crystal; space group; case; theory; remark; result
Mg6IrPd2; P-3m1; -; PET-OMAD-S (machine-learned potential); -; formation energy -0.4 eV/atom
intermetallic TaNb3V4Al4; Pmm2; +1% biaxial strain in the (001) plane, other dimensions held; DFT-PBEsol; without LO-TO splitting; highest zone-center phonon 498 cm-1
Ag2CS3; P21/m; -; HSE06+D3(BJ); -; calculated smallest direct gap 1.157 eV
L10 NiPd; -; -; DFT-HSE06; without LO-TO splitting; highest zone-center phonon 226 cm-1
Cd4SSe3; R3m; +1% biaxial strain in the (0001) plane; DFT-HSE06; -; "lattice constant a 4.340 Å; lattice constant c 41.81 Å; density 5.250 g/cm³; mean distance to the nearest neighbour 2.626 Å; shortest distance from Se to its first shell of neighbours 2.658 Å; longest distance from Se to its first shell of neighbours 2.665 Å"
Zn2GeSiN4; I-42m; -3% uniaxial strain along [001], other dimensions held; DFT-PBEsol; -; calculated band gap 2.0 eV
intermetallic WAl; P-1; -; DFT-PBEsol; doubtful: it relaxed to a cell whose proportions differ from the given one's by over 8%; volume 15 Å³/atom
CaF2-type NiSi2; -; +4.5% shear strain between [110] and [001]; GFN1-xTB (tight binding); -; lowest optical phonon at the zone centre (negative if imaginary) 160.1 cm⁻¹